DFT-HSE06 predicts that Li<sub>2</sub>Rb<sub>2</sub>SeTe (space group Imma, No. 74) has a calculated band-gap energy of 3.07 eV. optB88-vdW gives S<sub>2</sub>Se<sub>4</sub>Sn<sub>3</sub> (space group P3m1, No. 156) a calculated band-gap energy of 0.60 eV. DFT-HSE06 gives In2Ga3As4Sb (space group I-4m2) a calculated band-gap energy of 0.41 eV. HSE12s gives LaAu<sub>5</sub> intermetallic (space group F-43m, No. 216) a calculated band-gap energy of 0.00 eV.